hybrid DFT (HSE06) predicts that ordered SnS0.5Te0.25Se0.25 (space group Pm, #6) has a calculated energy band gap of 0.61 eV.
DFT (PBE) predicts that AgAl5S8 (space group F-43m, #216) (at 3 GPa) has a calculated energy band gap of 1.37 eV.
DFT (PBEsol) predicts that ZrGe2N4 (space group R3m, #160) (+3% uniaxial strain along [0001]) has a calculated energy band gap of 0.77 eV.
HSE06@PBE gives BeCd3O4 (space group P3m1, #156) a calculated energy band gap of 1.44 eV.
DFT (PBEsol) predicts that ordered AlP0.75As0.25 (space group I-42m, #121) (+1% biaxial strain in the (001) plane, other dimensions held) has a calculated energy band gap of 1.30 eV.
DFT (PBEsol) predicts that Cd3S2Se (space group P3m1, #156) (-1% biaxial strain in the (10-10) plane) has a calculated energy band gap of 0.69 eV.
HSE06@PBE predicts that ordered GaP0.5As0.5 (space group P3m1, #156) (+1.6% uniaxial strain along [0001]) has a calculated energy band gap of 1.62 eV. When unstrained GaP0.5As0.5 (alloy, F-43m) is measured, the band gap is 2.05 eV.
r²SCAN+rVV10 predicts that La3Pb7 (space group Cmmm, #65) has a calculated energy band gap of 0.00 eV.
WC gives alpha-CdSO4 (space group Pmn21) (+3% biaxial strain in the (001) plane, other dimensions held) a calculated energy band gap of 2.61 eV.
PW91 gives willemite-II Si3N4 (space group I-43d) a calculated energy band gap of 4.13 eV. Experimentally, Si3N4 (amorphous) has a band gap of 5.0 eV (298 K).
GW (G0W0 from PBE) predicts that Mo2SSe2Te (space group P3m1) (remark: doubtful) has a calculated energy band gap of 0.82 eV.
DFT (PBEsol) gives Pb2AlBiO6 (space group Fm-3m, #225) (at 4 GPa) a calculated energy band gap of 0.31 eV.